First-principles data

Crystal & Symmetry & System & Method & Remark & Result \\
\hline
N3 W1 Y1 (001) surface & Cmcm, #63 & film 9.0 angstroms in thickness & HSE06 & - & surface energy 1.2 J/m2 \\
As4 Cu1 Hf2 & P4̄m2, #115 & neutral As_Cu, 28-site supercell & optPBE-vdW & - & density of states within about 0.4 eV of the Fermi level 0.344 states/eV per atom \\
Ba2 Cu1 Ga7 & Cmm2, #35 & Cd_Ga (site 2 of 5), sublattice concentration 1/21 & PBEsol & - & substitution energy 0.4 eV \\
CrFeRh14 & P4/mmm & neutral Rh vacancy (site 2 of 5), 32-atom cell & PBEsol+DMFT & - & largest lasting moment of a d shell in the paramagnet 2.443 μB; largest instantaneous moment of a d shell 2.771 μB \\
P1 Te1 Y2 & P6₃/mmc, #194 & Sc_Y, sublattice concentration 1/16 & OFR2 & - & density of states within about 0.4 eV of the Fermi level 0.392 states/eV per atom \\
Ti6Al2N & Fm-3m & - & TM & - & density of states within about 0.4 eV of the Fermi level 1.052 states/eV per atom \\
Ge13 Si3 & Cm, #8 & P_Si (site 2 of 3), sublattice concentration 1/12 & PBEsol & - & lattice constant a 6.905 Å; lattice constant b 3.984 Å; lattice constant c 26.00 Å; mean distance from the doped site to its 4 nearest neighbours 2.428 Å; change in volume per atom 0.223 % \\
Al3 As4 Ca4 Ga1 O4 & Cm, #8 & - & MACE-MPA-0+D3(BJ) (machine-learned potential) & - & bulk modulus 75 GPa \\
La2 Ni3 Pt1 Si4 & P4̄m2, #115 & - & HSE06 & - & calculated band gap 0.0 eV \\
Mo3 S7 Te1 V1 & Pm, #6 & - & rVV10 & - & density of states within about 0.4 eV of the Fermi level 0.418 states/eV per atom \\
HfNi4Si2 & P42/mnm & neutral Ni-on-Si antisite, 28-atom cell, from the pure elements & HSE06 & doubtful: it includes the strain energy of another functional's geometry & defect formation energy 2.4 eV \\
Ni2 Si4 Ta1 Ti1 & Pmm2, #25 & - & optB86b-vdW & - & calculated band gap 0.0 eV \\